Computed values

Formula  System  Functional  Remark  Total reaction energy per atom removed [eV]
HfF4(100) with an extra HfF4 formula unit  reaction Hf* + 4 F* + 2 CH3OH(g) → HfF2(OCH3)2(g) + 2 HF(g) at the added Hf atom (originally bonded to 6 F), in-plane supercell area: 1.52 nm2  ωB97M-V//r2SCAN+rVV10  r2SCAN+rVV10 missed its lab check on which materials etch  2.91